Calculated properties

| Formula | Space group | Method | Result |
|---|---|---|---|
| CsAuTe | Cmcm | DFT (r2SCAN) | density ρ 5.852 g cm⁻³; average nearest-neighbor distance ⟨d$_{NN}$⟩ 2.960 Å; cell parameter a 7.678 Å; unit-cell parameter b 8.905 Å; unit cell dimension c 7.594 Å; Te-site bond length averaged over the 2 nearest neighbours 2.597 Å |
| monoclinic Hf1 S2 Se3 Te1 V2 | #8 | r2SCAN+D3(BJ) | density ρ 6.036 g cm⁻³; average nearest-neighbor distance ⟨d$_{NN}$⟩ 2.481 Å; cell parameter a 17.91 Å; unit-cell parameter b 3.433 Å; unit cell dimension c 6.648 Å; conventional unit-cell parameter β 107.4 degrees |
| orthorhombic Ni5 Sn1 | #65 | DFT (r2SCAN) | density ρ 9.586 g cm⁻³; average nearest-neighbor distance ⟨d$_{NN}$⟩ 2.488 Å; cell parameter a 3.670 Å; unit-cell parameter b 10.73 Å; unit cell dimension c 3.625 Å; Sn-site bond length averaged over the 12 nearest neighbours 2.598 Å |
| orthorhombic Pd1 Sn1 | #63 | DFT (PBEsol) | density ρ 10.06 g cm⁻³; average nearest-neighbor distance ⟨d$_{NN}$⟩ 2.763 Å; cell parameter a 3.389 Å; unit-cell parameter b 10.29 Å; unit cell dimension c 4.263 Å; Pd-site bond length averaged over the 9 nearest neighbours 2.815 Å |